crystal & space group & method & remark & ΔE$_{f}$ [eV/atom] \\
\hline
Pb$_{2}$CdS$_{3}$ & P$\bar{3}$m1 & r²SCAN & - & -0.69 \\
TaNb3C2Se4 & Cm & r2SCAN+D3(BJ) & - & -0.93 \\
VCr$_{3}$B$_{2}$ & Fmm2 & RPA@r2SCAN & - & -0.42 \\
TaMoW2 & Fm-3m & r²SCAN & - & -0.07 \\
Au$_{3}$Zn & P$\bar{6}$m2 & HSE06 & - & -0.12 \\
NaLa$_{2}$TaO$_{6}$ & P2$_{1}$/c & r2SCAN+D3(BJ)-ATM & doubtful: it includes the strain energy of another functional's geometry & -3.38 \\
La$_{2}$PdZnAs$_{2}$O$_{2}$ & P$\bar{4}$m2 & LDA & doubtful: it includes the strain energy of another functional's geometry & -2.00 \\
Cd$_{2}$Zn$_{3}$S$_{3}$Se$_{2}$ & R3m & AM05 & - & -0.61 \\
LaAg3Au & Imm2 & PET-OMat-S (machine-learned potential) & - & -0.33 \\
CdZn3Se2Te2 & Cm & PBEsol+D3(BJ) & - & -0.41 \\
SnReS4 & R3m & HSE06+D3(BJ) & - & -0.30 \\
Sr$_{2}$Ni$_{3}$ & P$\bar{3}$m1 & MS2 & doubtful: it includes the strain energy of another functional's geometry & 0.02 \\
La$_{6}$As$_{2}$SbBi$_{3}$ & C2/m & LDA & doubtful: it includes the strain energy of another functional's geometry & -1.21 \\
Al$_{5}$P$_{2}$As$_{2}$Sb & Imm2 & MS-PBEl & doubtful: it includes the strain energy of another functional's geometry & -0.50 \\
TaMo7 & Im-3m & HSE06 & doubtful: it includes the strain energy of another functional's geometry & -0.07 \\
TaTi$_{2}$Mo$_{9}$ & Immm & r²SCAN & - & -0.14 \\